DFT results

DFT-r2SCAN predicts that MgBeMo2N4 in R3m, no. 160 has a bulk modulus K of 269 GPa.
DFT-r2SCAN predicts that TaRe2Si in Fm-3m, no. 225 has a bulk modulus K of 299 GPa.
DFT-PBEsol gives Ti3RePt in I4mm a bulk modulus K of 199 GPa.
DFT-r2SCAN predicts that BeB2O4 in P-1, no. 2 has a bulk modulus K of 262 GPa.
DFT-r2SCAN gives Ba4ZrIr2O12 in R-3m, no. 166 a bulk modulus K of 116 GPa.
r2SCAN+rVV10 predicts that MnAl2Te4 in P-3m1, no. 164 has a bulk modulus K of 30 GPa.
DFT-r2SCAN predicts that NbCoPd4 in Amm2, no. 38 has a bulk modulus K of 192 GPa.
r2SCAN+U gives TaV3O8 in C2, no. 5 a bulk modulus K of 219 GPa.
DFT-r2SCAN gives Zn3AsON3 in Cm, no. 8 a bulk modulus K of 157 GPa.
r2SCAN+rVV10 gives Mg2Cr3MoTe8 in R-3m a bulk modulus K of 55 GPa.
r2SCAN+rVV10 predicts that ordered Na0.5Li1.5TlBi in P-3m1, no. 164 has a bulk modulus K of 30 GPa.
DFT-r2SCAN predicts that Re6Mn23 in Fmm2 has a bulk modulus K of 111 GPa.
DFT-r2SCAN predicts that Gd3RuO7 in Cmc21 has a bulk modulus K of 133 GPa.
r2SCAN+U+rVV10 predicts that Co6O7 in C2/m, no. 12 has a bulk modulus K of 103 GPa.
r2SCAN+rVV10 predicts that Ca4ZrSi4O14·5H2O in P1, no. 1 has a bulk modulus K of 86 GPa.
r2SCAN+U gives Li3MnAl2NbO7 in R3m a bulk modulus K of 150 GPa.
DFT-r2SCAN predicts that Cu2Ga3 in P4/mmm has a bulk modulus K of 102 GPa.
r2SCAN+rVV10 gives AsTeCl in Pnma, no. 62 a bulk modulus K of 26 GPa.
r2SCAN+U gives LiZn2CoMn2O8 in C2221 a bulk modulus K of 173 GPa.
DFT-r2SCAN predicts that LiCuMn3Se4 in P-43m has a bulk modulus K of 41 GPa.
DFT-r2SCAN gives YSc(BO3)2 in C2, no. 5 a bulk modulus K of 136 GPa.
DFT-r2SCAN predicts that LaMnSiB3 in I4/mmm, no. 139 has a bulk modulus K of 120 GPa.
DFT-r2SCAN gives Zr2NiAs2 in P63/mmc, no. 194 a bulk modulus K of 147 GPa.
DFT-r2SCAN predicts that Cr2V3N3 in I4/mmm, no. 139 has a bulk modulus K of 218 GPa.
DFT-r2SCAN gives calcium chloride (CaCl2) in Fm-3m, no. 225 a bulk modulus K of 43 GPa.
r2SCAN+U predicts that MgMnO3 in R-3, no. 148 has a bulk modulus K of 182 GPa.
DFT-PBEsol gives Co5AlSi2 in P4/mmm, no. 123 a bulk modulus K of 226 GPa.
r2SCAN+rVV10 gives In3As5F12 in P63mc, no. 186 a bulk modulus K of 45 GPa.
r2SCAN+rVV10 predicts that CaLaThB3N6 in P-1 has a bulk modulus K of 138 GPa.
r2SCAN+U+rVV10 gives MnFe6In4AlO18 in Amm2, no. 38 a bulk modulus K of 197 GPa.
r2SCAN+rVV10 predicts that MgAl2SiN4 in Pmn21, no. 31 has a bulk modulus K of 201 GPa.
r2SCAN+rVV10 gives Na7AgPd4Te7Se in Cm, no. 8 a bulk modulus K of 33 GPa.